Calculated properties

Ag3(SeO4)F in P-43m
functional: r2SCAN meta-GGA
formation energy from the elements: -0.66 eV per atom

Sr10Ni5O19 in Immm, no. 71
functional: r2SCAN meta-GGA
formation energy from the elements: -2.25 eV per atom

Ti6Co16Si7 in Fm-3m
functional: r2SCAN meta-GGA
atomic volume: 11.7 Å^3/atom

YAg2ScO4 in R-3m, no. 166, non-spin-polarized
functional: r2SCAN meta-GGA
calculated bandgap: 2.69 eV

Ge2SeS in P21/m, no. 11
functional: r²SCAN+rVV10
atomic volume: 22.4 Å^3/atom

RbBC8 in P-6, no. 174
functional: HSE06 hybrid DFT
calculated bandgap: 0.59 eV

Cu2ZnO2 in P1, no. 1
functional: r2SCAN meta-GGA
atomic volume: 12.3 Å^3/atom

K2TiO2Se in Cmcm, no. 63
functional: r²SCAN+rVV10
ρ: 3.33 g/cc
energy relative to competing phases: 16 meV/atom
cohesive energy E_c: 4.87 eV per atom